| crystal | symmetry | theory | result |
|---|---|---|---|
| YNi3Ge2 | C2/m | DFT (r2SCAN) | number of 4d electrons per yttrium atom in filled states 2.2; centre of gravity of the occupied Y 4d states with respect to the Fermi energy -2.89 eV; number of 3d electrons per nickel atom in filled states 8.9; centre of gravity of the occupied Ni 3d states with respect to the Fermi energy -2.09 eV; number of 4s electrons per germanium atom in filled states 1.4; centre of gravity of the occupied Ge 4s states with respect to the Fermi energy -9.43 eV |
| C17H16Br2N2 | P-1 | r2SCAN+rVV10 | number of 2p electrons per carbon atom in filled states 2.8; centroid of the occupied C 2p PDOS (E_VBM = 0) -5.30 eV; number of 1s electrons per hydrogen atom in filled states 0.7; centroid of the occupied H 1s PDOS (E_VBM = 0) -5.72 eV; number of 2p electrons per nitrogen atom in filled states 3.4; centroid of the occupied N 2p PDOS (E_VBM = 0) -4.37 eV |
| C6H9IS3 | P-1 | r2SCAN+rVV10 | number of 2p electrons per carbon atom in filled states 3.1; number of 1s electrons per hydrogen atom in filled states 0.6; centroid of the occupied H 1s PDOS (E_VBM = 0) -5.51 eV; number of 3p electrons per sulfur atom in filled states 4.0; number of 5p electrons per iodine atom in filled states 5.7; centroid of the occupied I 5p PDOS (E_VBM = 0) -0.14 eV |
| Ta5RuRh4 | P4/mmm | DFT (r2SCAN) | number of 5d electrons per tantalum atom in filled states 3.9; centre of gravity of the occupied Ta 5d states with respect to the Fermi energy -2.77 eV; number of 4d electrons per ruthenium atom in filled states 7.3; centre of gravity of the occupied Ru 4d states with respect to the Fermi energy -2.94 eV; number of 4d electrons per rhodium atom in filled states 8.2; centre of gravity of the occupied Rh 4d states with respect to the Fermi energy -3.22 eV |
| TaV2Al4 | I4/mmm | DFT (r2SCAN) | number of 5d electrons per tantalum atom in filled states 4.2; centre of gravity of the occupied Ta 5d states with respect to the Fermi energy -1.87 eV; number of 3d electrons per vanadium atom in filled states 4.0; centre of gravity of the occupied V 3d states with respect to the Fermi energy -1.80 eV; number of 3p electrons per aluminum atom in filled states 2.3; centre of gravity of the occupied Al 3p states with respect to the Fermi energy -3.49 eV |
| NaCdAuTe2 | Pccm | r2SCAN+rVV10 | number of 5p electrons per tellurium atom in filled states 4.9; centroid of the occupied Te 5p PDOS (E_VBM = 0) -1.82 eV |
| Na3U2NpS6 | C2/m | DFT (r2SCAN) | number of 3p electrons per sulfur atom in filled states 4.7; centre of gravity of the occupied S 3p states with respect to the Fermi energy -4.04 eV |
| AgZnF6 | R-3 | DFT (r2SCAN) | number of 4d electrons per silver atom in filled states 8.6; centroid of the occupied Ag 4d PDOS (E_VBM = 0) -4.76 eV; number of 3d electrons per zinc atom in filled states 9.8; centroid of the occupied Zn 3d PDOS (E_VBM = 0) -3.98 eV; number of 2p electrons per fluorine atom in filled states 5.6; centroid of the occupied F 2p PDOS (E_VBM = 0) -2.88 eV |
| Cs3Pa2UAs6 | C2/m | r2SCAN+rVV10 | number of 5f electrons per uranium atom in filled states 2.8; centroid of the occupied U 5f PDOS (E_VBM = 0) -0.46 eV; number of 4s electrons per arsenic atom in filled states 1.5; centroid of the occupied As 4s PDOS (E_VBM = 0) -9.30 eV; number of 4p electrons per arsenic atom in filled states 3.7; centroid of the occupied As 4p PDOS (E_VBM = 0) -1.29 eV |
| TlMnIBr2 | P21/m | r2SCAN+U+rVV10 | number of 6s electrons per thallium atom in filled states 2.0; centroid of the occupied Tl 6s PDOS (E_VBM = 0) -3.75 eV; number of 6p electrons per thallium atom in filled states 0.9; number of 3d electrons per manganese atom in filled states 5.2; centroid of the occupied Mn 3d PDOS (E_VBM = 0) -3.49 eV; number of 5p electrons per iodine atom in filled states 5.4 |
| Zr4O5N2 | P1 | DFT (r2SCAN) | number of 4d electrons per zirconium atom in filled states 1.8; centroid of the occupied Zr 4d PDOS (E_VBM = 0) -3.50 eV; number of 2p electrons per oxygen atom in filled states 4.9; centroid of the occupied O 2p PDOS (E_VBM = 0) -3.33 eV; number of 2p electrons per nitrogen atom in filled states 4.2; centroid of the occupied N 2p PDOS (E_VBM = 0) -1.60 eV |
| BaSr2Re2O9 | R-3m | DFT (r2SCAN) | number of 5p electrons per barium atom in filled states 5.9; centre of gravity of the occupied Ba 5p states with respect to the Fermi energy -12.29 eV; number of 5d electrons per rhenium atom in filled states 4.1; centre of gravity of the occupied Re 5d states with respect to the Fermi energy -6.30 eV; number of 2p electrons per oxygen atom in filled states 4.9; centre of gravity of the occupied O 2p states with respect to the Fermi energy -4.77 eV |